First-principles data

compound & symmetry & case & theory & remark & result & expt. \\
\hline
CaInSSe & R3m & using the CaYSeS cell parameters & r2SCAN & - & lowest zone-center optical phonon frequency (negative if imaginary) 89.71 cm^-1 & - \\
H$_{6}$IrNaPb & P3m1 & - & PET-OMAD-S (machine-learned potential) & - & lowest zone-center optical phonon frequency (negative if imaginary) 71.23 cm^-1 & - \\
BaBi$_{2}$HfO$_{8}$ & C2/m & - & r2SCAN & - & lowest zone-center optical phonon frequency (negative if imaginary) 55.67 cm^-1 & - \\
Y3NbO7 & Cmcm & - & HSE06 & - & lowest zone-center optical phonon frequency (negative if imaginary) -102.7 cm^-1 & - \\
AsCaCdSbSr & Cmc2$_{1}$ & uniaxial strain ε = -2% along [100] & HSE06 & - & lowest zone-center optical phonon frequency (negative if imaginary) 52.49 cm^-1 & - \\
pyroxene-type BiGaO$_{3}$ & - & uniaxial strain ε = -2.4% along [001] & PBEsol & - & lowest zone-center optical phonon frequency (negative if imaginary) 29.81 cm^-1; mean high-frequency relative permittivity 5.380; directionally averaged long-wavelength refractive index 2.320 & - \\
As$_{2}$Nb & C2/m & (001) plane strained biaxially by +1% & PET-OMat-S+D3(BJ) (machine-learned potential) & - & lowest zone-center optical phonon frequency (negative if imaginary) 123.9 cm^-1 & - \\
TiWC & I41md & - & PBEsol & - & lowest zone-center optical phonon frequency (negative if imaginary) 141.4 cm^-1; ab-plane electron-phonon resistivity at room temperature 33.52 uOhm cm; c-axis resistivity due to electron-phonon scattering at room temperature 34.02 uOhm cm; EPC constant λ 0.349; electron mean free path at room temperature 5.973 nm & - \\
BrF$_{2}$K & R-3m & - & r2SCAN & - & lowest zone-center optical phonon frequency (negative if imaginary) 99.50 cm^-1 & - \\
MgO$_{7}$Zn$_{6}$ & R3m & - & PBEsol & - & lowest zone-center optical phonon frequency (negative if imaginary) 41.85 cm^-1 & - \\
AlCOSc & R-3m & - & MACE-MPA-0 (machine-learned potential) & - & lowest zone-center optical phonon frequency (negative if imaginary) 117.1 cm^-1 & - \\
Br$_{3}$ClGeK$_{2}$ & Immm & using the Rb$_{2}$GeClBr$_{3}$ cell parameters & HSE06 & - & lowest zone-center optical phonon frequency (negative if imaginary) -137.7 cm^-1 & - \\
NiPdSi$_{2}$ & Cm & - & PBEsol & - & lowest zone-center optical phonon frequency (negative if imaginary) 131.2 cm^-1 & - \\
Si$_{2}$Zr & Cmcm & at 6 GPa & r2SCAN & - & lowest zone-center optical phonon frequency (negative if imaginary) 168.8 cm^-1 & - \\
CsRbK2Cd4As4 & C2/m & - & MACE-MPA-0 (machine-learned potential) & - & lowest zone-center optical phonon frequency (negative if imaginary) 34.47 cm^-1 & - \\
Ag$_{2}$SnTe$_{4}$Zn & I-42m & - & r2SCAN & - & lowest zone-center optical phonon frequency (negative if imaginary) 33.83 cm^-1 & - \\
Cu2NiSiO4 & P2/m & -0.8% uniaxial strain along [001] & HSE06 & - & lowest zone-center optical phonon frequency (negative if imaginary) 107.6 cm^-1 & - \\
L12 MnNi3 & Pm-3m & - & r2SCAN & - & lowest zone-center optical phonon frequency (negative if imaginary) 215.9 cm^-1 & - \\
Al$_{2}$SrY & Amm2 & - & HSE06 & doubtful: it relaxed to a cell whose proportions differ from the given one's by over 8% & lowest zone-center optical phonon frequency (negative if imaginary) 100.2 cm^-1 & - \\
Se$_{4}$Tl$_{3}$V & I-43m & (111) plane strained biaxially by +1.5% & PBEsol & - & lowest zone-center optical phonon frequency (negative if imaginary) 30.00 cm^-1; mean high-frequency relative permittivity 9.956; directionally averaged long-wavelength refractive index 3.155 & - \\
NbNi$_{3}$Si$_{4}$ & R3 & - & r2SCAN & - & lowest zone-center optical phonon frequency (negative if imaginary) 117.3 cm^-1 & - \\
Hg$_{4}$Se$_{2}$Te$_{5}$Zn$_{3}$ & R3m & (11-20) plane strained biaxially by +0.8% & r2SCAN & - & lowest zone-center optical phonon frequency (negative if imaginary) 15.22 cm^-1 & - \\
HgPtCl6 & C2/m & - & r²SCAN+D3(BJ) & - & lowest zone-center optical phonon frequency (negative if imaginary) 47.58 cm^-1 & - \\
MnRh2Sb & Fm-3m & on the lattice of MnCo2Sb & PBEsol & - & lowest zone-center optical phonon frequency (negative if imaginary) 118.4 cm^-1 & - \\
Ba$_{2}$N$_{4}$TiZr & I-4 & - & optB88-vdW & - & lowest zone-center optical phonon frequency (negative if imaginary) 78.89 cm^-1 & - \\
Ca$_{3}$Cd$_{2}$P$_{4}$ & C2/m & - & PBEsol & - & lowest zone-center optical phonon frequency (negative if imaginary) 79.95 cm^-1 & - \\
O$_{4}$Ra$_{3}$Sr & Cmmm & - & r²SCAN+D4 & - & lowest zone-center optical phonon frequency (negative if imaginary) -58.05 cm^-1; mean high-frequency relative permittivity 3.890; directionally averaged long-wavelength refractive index 1.972 & - \\
PbRh$_{10}$Sn & C2/m & uniaxial strain ε = +2% along [100] & r2SCAN & - & lowest zone-center optical phonon frequency (negative if imaginary) 76.89 cm^-1 & - \\
AuCaPbZn$_{2}$ & I4mm & - & PBEsol & - & lowest zone-center optical phonon frequency (negative if imaginary) 44.02 cm^-1 & - \\
Bi$_{2}$SeTe$_{2}$ & P2$_{1}$/m & - & r2SCAN & - & lowest zone-center optical phonon frequency (negative if imaginary) 20.37 cm^-1; average κ$_{L}$ at room temperature 0.440 W m⁻¹ K⁻¹; average lattice thermal conductivity of the isotopically pure crystal at room temperature 0.441 W m⁻¹ K⁻¹ & Bi2SeTe2 (R-3m): thermal conductivity 1.56 W/(m K) (total, zero Seebeck coefficient) \\
KLaSe$_{2}$ & R-3m & - & PET-OMat-S (machine-learned potential) & - & lowest zone-center optical phonon frequency (negative if imaginary) 84.96 cm^-1 & - \\
Al$_{4}$Rh$_{3}$Ru & P4/mmm & - & PET-OMAD-S (machine-learned potential) & - & lowest zone-center optical phonon frequency (negative if imaginary) 95.17 cm^-1 & - \\